Calculated properties

| Formula | Space group | Method | Result |
|---|---|---|---|
| Tl4TeBr2 | I-42d | r2SCAN+rVV10 shifted to the HSE06 gap | refractive index at 589 nm (E ⊥ c) 3.44; n (E ∥ c, λ = 589 nm) 3.34 |
| cesium molybdenum fluoride (CsMoF4) | P21/c | r2SCAN+U shifted to the HSE06 gap | RI at 589 nm (close to the ab-plane normal) 1.61; refractive index along the b axis at 589 nm 1.61; 589 nm refractive index along an indicatrix axis inclined at 5° to a 1.63 |